Simulation summary

Calculations on the (0001) surface of Ca3Sn (P63/m) (11.0 Å film) with DFT-r2SCAN yield a γ_surf of 0.7 J/m2.
Calculations on the (010) surface of La3Pd2Sn4 (C2/m) (7.0 Å film) with DFT-r2SCAN yield an average DOS within approximately ±0.2 eV of the Fermi level of 0.897 states/eV per atom.
Calculations on PdAu5 (P2/m) with DFT-PBEsol yield a D_calc of 18.29 g/cm³ and a mean Pd–neighbor distance (12 nearest neighbors) of 2.849 Å.
With SevenNet-l3i5 (machine-learned potential), we obtain for MgFeO2 (P4/mmm) an average volume per atom of 10 Å^3/atom.
With DFT-PBEsol, we obtain for Mg incorporated on the Zn sublattice (next to 4 Se) in HgZn3Se2Te2 (P3m1) (on 1 of 12 sublattice sites) a substitutional energy of -1.2 eV.
Calculations on Nb3Rh7 (C2/m) with OFR2 (remark: doubtful: it includes the strain energy of another functional's geometry) yield an E_form of -0.5 eV atom⁻¹.
With DFT-r2SCAN, we obtain for Pd incorporated on the Au sublattice in Ba2AuAg3Sn4 (P-4m2) (on 1 of 4 sublattice sites) (remark: doubtful) a substitutional energy of -0.3 eV.
With DFT-PBEsol, we obtain for O incorporated on the N sublattice (site 2 of 2) in BaCaN4 (C2) (on 1 of 16 sublattice sites) an average DOS within approximately ±0.4 eV of the Fermi level of 0.472 states/eV per atom.
With HISS, we obtain for a (100)-oriented film of V5Mo2 (thickness ≈ 9 Å, indexed as {332} in the underlying cubic cell, Ta substituted for the outermost V) an average DOS within approximately ±0.2 eV of the Fermi level of 0.561 states/eV per atom.
Calculations on the (0001) Pt2AuSn4 surface (R-3m) (9.2 Å thick layer) with DFT-PBEsol yield a WF of 4.0 eV.
Calculations on La2Zn6SiGe (Amm2) with DFT-PBEsol yield a bulk modulus B of 87 GPa.
With DFT-r2SCAN, we obtain for the (101) Sc2RuZn2 surface (I4/mmm) (9.4 Å thick layer) a WF of 3.2 eV.